DFT results

Compound & Space group & Case & Method & Specific surface energy [J m⁻²] \\
\hline
Pt$_{5}$Zn$_{4}$Ga & P4/mmm & (101) slab, t$_{film}$ = 11.2 Å & DFT (PBEsol) & 1.78 \\